[r²SCAN] Fe₇Al₄Ge₆ (#229): ΔHf = 0.0 eV atom⁻¹
[r2SCAN+rVV10] In2SbSe5 (Pm): ΔHf = -0.5 eV atom⁻¹
[r2SCAN+rVV10] Ge₃C₃Sb₂ (#156): ΔHf = 0.1 eV atom⁻¹
[r2SCAN+rVV10] BiNbSe₄ (#143): ΔHf = -0.7 eV atom⁻¹
[r²SCAN] Li₂ReCl₆ (#162): ΔHf = -1.4 eV atom⁻¹
[r²SCAN] Sr₃NiO₅ (#123): ΔHf = -2.4 eV atom⁻¹
[r²SCAN] Cu₂PtRuO₅ (#2): ΔHf = -0.7 eV atom⁻¹
[r2SCAN+rVV10] GaReI₆ (#2): ΔHf = -0.3 eV atom⁻¹
[r2SCAN+rVV10] BaSr3Si2 (Pmn21): ΔHf = -0.5 eV atom⁻¹
[r²SCAN] TiCoB₄ (#55): ΔHf = -0.5 eV atom⁻¹
[r2SCAN+rVV10] AlC₃N₅ (#19): ΔHf = -0.3 eV atom⁻¹
[r²SCAN] MgWRh2 (P4/mmm): ΔHf = -0.3 eV atom⁻¹